We ran r2SCAN+rVV10 on KInTe2 [I4/mcm] and found that its minimum indium–tellurium bond distance d_min is 2.83 Å and its minimum potassium–tellurium bond distance d_min is 3.66 Å. We ran r2SCAN+rVV10 on AcCl3 [P63/m] and found that its minimum actinium–chlorine bond distance d_min is 3.02 Å. We ran DFT-r2SCAN on Tl2TiF6 [P-3m1] and found that its minimum titanium–fluorine bond distance d_min is 1.88 Å and its minimum thallium–fluorine bond distance d_min is 2.91 Å. We ran DFT-r2SCAN on La3Zn3Ge2SbO14 [P321] and found that its minimum germanium–oxygen bond distance d_min is 1.75 Å, its minimum zinc–oxygen bond distance d_min is 1.91 Å, its minimum antimony–oxygen bond distance d_min is 1.99 Å and its minimum lanthanum–oxygen bond distance d_min is 2.38 Å. We ran DFT-r2SCAN on O3-type NaVS2 and found that its minimum vanadium–sulfur bond distance d_min is 2.47 Å and its minimum sodium–sulfur bond distance d_min is 2.82 Å. When AgHg2BSe4 [I-4] is calculated with r2SCAN+rVV10, the minimum boron–selenium bond distance d_min is 2.07 Å, the minimum silver–selenium bond distance d_min is 2.60 Å and the minimum mercury–selenium bond distance d_min is 2.66 Å. We ran r2SCAN+rVV10 on MgZnTe2 [P3m1] and found that its minimum zinc–tellurium bond distance d_min is 2.64 Å and its minimum magnesium–tellurium bond distance d_min is 2.74 Å. When LaInPO [R-3m] is calculated with DFT-r2SCAN, the minimum lanthanum–oxygen bond distance d_min is 2.40 Å and the minimum indium–phosphorus bond distance d_min is 2.61 Å. When HfNi4As2 [P42/mnm] is calculated with DFT-r2SCAN, the minimum nickel–arsenic bond distance d_min is 2.32 Å and the minimum hafnium–arsenic bond distance d_min is 2.81 Å. When Tl2Sn2S3 [C2/c] is calculated with r2SCAN+rVV10, the minimum tin–sulfur bond distance d_min is 2.53 Å and the minimum thallium–sulfur bond distance d_min is 2.95 Å. When alpha-TaO(PO4) is calculated with DFT-r2SCAN, the minimum phosphorus–oxygen bond distance d_min is 1.53 Å and the minimum tantalum–oxygen bond distance d_min is 1.81 Å. When NdSbO4 [P21/c] is calculated with DFT-r2SCAN, the minimum antimony–oxygen bond distance d_min is 1.94 Å and the minimum neodymium–oxygen bond distance d_min is 2.32 Å. We ran DFT-r2SCAN on NbRhSn half-Heusler and found that its minimum niobium–rhodium bond distance d_min is 2.67 Å and its minimum rhodium–tin bond distance d_min is 2.67 Å. We ran r2SCAN+U on AgVF5 [C2/c] and found that its minimum vanadium–fluorine bond distance d_min is 1.77 Å and its minimum silver–fluorine bond distance d_min is 2.40 Å. We ran DFT-r2SCAN on MnP-type FeP [Pnma] and found that its minimum iron–phosphorus bond distance d_min is 2.22 Å. When Sr2Bi2O2Te3 [C2/m] is calculated with r2SCAN+rVV10, the minimum bismuth–oxygen bond distance d_min is 2.12 Å, the minimum strontium–oxygen bond distance d_min is 2.47 Å and the minimum bismuth–tellurium bond distance d_min is 3.09 Å. We ran DFT-r2SCAN on NaMg(SO4)F·2H2O [P21/m] and found that its minimum hydrogen–oxygen bond distance d_min is 0.98 Å, its minimum sulfur–oxygen bond distance d_min is 1.45 Å, its minimum magnesium–fluorine bond distance d_min is 1.94 Å and its minimum sodium–fluorine bond distance d_min is 2.26 Å. When GeOSe [P21/c] is calculated with r2SCAN+rVV10, the minimum germanium–oxygen bond distance d_min is 1.76 Å and the minimum germanium–selenium bond distance d_min is 2.34 Å. We ran r2SCAN+U on MnGeF4 [Pmn21] and found that its minimum germanium–fluorine bond distance d_min is 1.88 Å and its minimum manganese–fluorine bond distance d_min is 2.06 Å. We ran DFT-r2SCAN on Lu3Y13O24 [C2] and found that its minimum lutetium–oxygen bond distance d_min is 2.20 Å and its minimum yttrium–oxygen bond distance d_min is 2.24 Å. We ran DFT-r2SCAN on CsCl-type FeSi and found that its minimum iron–silicon bond distance d_min is 2.36 Å. We ran DFT-r2SCAN on Re3N [P-6m2] and found that its minimum rhenium–nitrogen bond distance d_min is 2.15 Å and its Re–Re nearest-neighbor distance is 2.69 Å. We ran r2SCAN+U on Mg5NiO6 [C2/m] and found that its minimum magnesium–oxygen bond distance d_min is 2.09 Å and its minimum nickel–oxygen bond distance d_min is 2.11 Å. We ran DFT-r2SCAN on melanothallite (Cu2OCl2) and found that its minimum copper–oxygen bond distance d_min is 1.95 Å and its minimum copper–chlorine bond distance d_min is 2.26 Å. We ran DFT-r2SCAN on Ag3AuS2 [R32] and found that its minimum gold–sulfur bond distance d_min is 2.30 Å and its minimum silver–sulfur bond distance d_min is 2.41 Å. When BiMoO4F [C2/m] is calculated with DFT-r2SCAN, the minimum molybdenum–oxygen bond distance d_min is 1.73 Å and the minimum bismuth–fluorine bond distance d_min is 2.19 Å. We ran DFT-r2SCAN on pyrite-type CuS2 and found that its S–S nearest-neighbor distance is 2.02 Å and its minimum copper–sulfur bond distance d_min is 2.45 Å. When NH4VO3 [Pbcm] is calculated with r2SCAN+rVV10, the minimum nitrogen–hydrogen bond distance d_min is 1.02 Å and the minimum vanadium–oxygen bond distance d_min is 1.63 Å. When PtVO4 [I41md] is calculated with DFT-r2SCAN, the minimum vanadium–oxygen bond distance d_min is 1.92 Å and the minimum platinum–oxygen bond distance d_min is 1.98 Å. We ran r2SCAN+U+rVV10 on NiAl2Cl8 [C2/c] and found that its minimum aluminum–chlorine bond distance d_min is 2.09 Å and its minimum nickel–chlorine bond distance d_min is 2.41 Å. When Sr3CaHf4O12 [Pm] is calculated with DFT-r2SCAN, the minimum hafnium–oxygen bond distance d_min is 2.07 Å, the minimum calcium–oxygen bond distance d_min is 2.39 Å and the minimum strontium–oxygen bond distance d_min is 2.50 Å. When elpasolite Cs2NaLaCl6 is calculated with r2SCAN+rVV10, the minimum sodium–chlorine bond distance d_min is 2.69 Å, the minimum lanthanum–chlorine bond distance d_min is 2.76 Å and the minimum cesium–chlorine bond distance d_min is 3.85 Å.